First-principles data

## cubic diamond (C), substitutional Se, charge -1, spin 1/2, about Cs symmetry, nucleus: C with 3 C at 1.51 to 1.52 Å and 1 Se at 1.87 Å, 1.87 Å from the atom with the most spin, the lower in isotropic coupling's size of 2 such
PBEsol on HSE06 geometries results
remark: this charge is never the stable one; probably depends on the cell's size
isotropic ¹³C hyperfine coupling a: 109 MHz
axial ¹³C hyperfine coupling b (A∥ = a + 2b): 5.57 MHz
net spin on the atom (in its Voronoi cell): 0.063 electrons

## CoSi [P213, #198], added P atom, on a Si site, having kicked out the Si atom
r2SCAN results
remark: not checked against measurements; a lower pair with a displaced host atom isn't counted; may not be converged with the cell's size
formation energy relative to that of P's most stable site (extreme Co-rich limit, where a native defect costs no energy): 6.56 eV
formation energy relative to that of P's most stable site (extreme Si-rich limit, where a native defect costs no energy): 4.88 eV
formation energy relative to that of P's most stable site (chemical potentials midway between their two extremes): 5.72 eV

## GaP, Cd–H defect pair (Cd_Ga–H_i), charge -1, spin 1/2, about C3v symmetry, nucleus: Ga with 4 P at 2.35 to 2.37 Å and 1 H at 2.57 Å, 2.57 Å from the atom with the most spin, mean of 3 alike
PBEsol on HSE06 geometries results
remark: this charge is never the stable one; the isotropic part lacks core polarization
isotropic ⁶⁹Ga hyperfine coupling a: 412 MHz
axial ⁶⁹Ga hyperfine coupling b (A∥ = a + 2b): 7.03 MHz

## amorphous indium-zinc oxide (2:1 In:Zn), O atom (bonded to 2 In and 2 Zn; 3.91 Å from the defect) at interstitial H (charge +1; as a hydroxyl; nearest metals In at 2.6 Å, In at 2.7 Å, In at 3.0 Å, In at 3.1 Å and In at 3.1 Å)
HSE06 on r2SCAN geometries results
remark: such values missed their lab check; a learned potential made the glass; includes a lasting rearrangement of the glass
quadrupole coupling C_Q of ¹⁷O: -3.26 MHz

## Ni substituting for Rh at the Σ3 (112)[1-10] symmetric tilt grain boundary in RhAl with the CsCl structure, one solute per 0.87 nm² of GB, occupying the Rh site that is most compressed
r2SCAN results
remark: not checked against measurements
segregation energy from a substitutional site in bulk RhAl (negative if bound): -0.05 eV

## P42/nmc tetragonal HfO2 containing 6.25% scandium and 6.25% vanadium on the metal sites, zero pressure, one Hf28Sc2V2O64 SQS
PBEsol results
remark: not checked against measurements; the tetragonal cell is distorted, and is tetragonal only on average
shortest edge of the pseudocubic cell: 5.041 Å
middle edge of the pseudocubic cell: 5.055 Å
longest edge of the pseudocubic cell: 5.171 Å

## P63mc AlN containing 1.3×10²¹ cm⁻³ of Ge_Al substitutional defects (2.78% of Al sites), non-SOC calculation, ordered array of neutral impurities, host at its undoped r2SCAN lattice constants
r2SCAN results
remark: not checked against measurements
magnetic moment per dopant: 1 μB
magnetic moment on Ge: 0.25 μB
magnetic moment on Ge's neighbors: 0.45 μB

## ZrN [Fm-3m, #225], [111] compression with full transverse and shear relaxation
r2SCAN results
volume change (at 12% compressive strain): -5.0 %
volume change (at 14% compressive strain): -5.7 %
volume change (at 16% compressive strain): -6.4 %
volume change (at 18% compressive strain): -6.9 %
volume change (at 20% compressive strain): -7.2 %
volume change (at 22% compressive strain): -7.4 %

## bare Ru(0001), band of the C-O stretch of O bonded to C and Ru (the lower in wavenumber of 2 such; one mode per cell) at the reacting site before the step W(CO)5* → W(CO)4* + CO* (earlier: W(CO)6 dissociates at its bond to CO), 1.0 nm² cell
rev-vdW-DF2 results
remark: such values missed their lab check in r2SCAN+rVV10
harmonic wavenumber: 1469 cm-1

## monoclinic ZrO2 [P21/c], Ge on Zr's site next to Si on Zr's site, charge -1, spin 1/2, about C1 symmetry, nucleus: Ge with 3 O at 1.82 to 1.87 Å, part of the defect and with the most spin
HSE06 results
remark: this charge is never the stable one; the isotropic part lacks core polarization
principal ⁷³Ge hyperfine value (smallest in size): -989 MHz
principal ⁷³Ge hyperfine value (middle in size): -990 MHz
principal ⁷³Ge hyperfine value (largest in size): -1037 MHz

## the reaction CH3O* → CH3* + O* on Si/Ti-terminated C54-TiSi2(131) (axes a < b < c)
rev-vdW-DF2 results
C-O distance in the transition state (breaking bond): 1.78 Å
magnitude of the transition state's imaginary frequency (rigid slab): 655 cm-1
net Bader charge on the adsorbate in the transition state: -1.09 e
zero-point correction to the forward barrier: -0.11 eV

## O vacancy with added S near the amorphous SiO2/amorphous InGaZnO4 interface, 0.3 angstroms inside the SiO2 (amorphous) from interface 1
HISS results
remark: one site in one model; shallow levels aren't counted; the passivant doesn't stay bonded at the defect; includes a wider rearrangement of the stack; a more oxidized form may be more stable; a charge that is stable in HSE06 wasn't tried in r2SCAN; its depth differs with its charge
stable charge with the Fermi level at the VBM of amorphous InGaZnO4: 6 e
stable charge with the Fermi level at the CBM of amorphous InGaZnO4: 0.00 e

## Pt at a Σ = 19 (116)[1-10] symmetric tilt GB in body-centred cubic Mo, lowest-energy interstitial site, one solute atom per 0.61 nm²
r2SCAN results
remark: this method missed its lab check
segregation energy from a substitutional site in bulk Mo (negative if bound): -1.62 eV

## amorphous In-Ga-Zn-O (In:Ga:Zn = 4:1:1), Ga atom (bonded to 4 O; 3.55 Å from the defect) at an O vacancy holding one H (charge -1; as H on metal; the missing O was bonded to 2 In, 1 Ga and 1 Zn; nearest metals Zn at 2.0 Å, In at 2.2 Å, In at 2.3 Å, Ga at 2.5 Å and Ga at 3.3 Å)
r2SCAN results
remark: such values missed their lab check; a learned potential made the glass; it may ionize in a larger cell; metals trap two of the electrons, and in HSE06 such forms are almost never as stable as charge +1
quadrupole coupling C_Q of ⁷¹Ga: 11.5 MHz
field-gradient asymmetry η: 0.72

## InN, Pd substituting for In
r2SCAN with HSE06 band edges results
remark: a lower state may be missing; a further charge may be stable; this method missed its lab check
highest stable charge: 3 e

## a free-standing (110) film of 6 cation layers cut from rutile (P42/mnm) TiO2, 2×1 cell, bare, doped with 2 Sm for Ti and 1 O vacancy per 38 Å² cell, dopants in the second cation layer
LDA on r2SCAN+rVV10 geometries results
remark: not checked against measurements
solution energy (taking up bixbyite Sm2O3 and giving off rutile TiO2): 0.435 eV per Sm
change on doping in the vacuum-level step (face near the dopants minus far face): 0.30 eV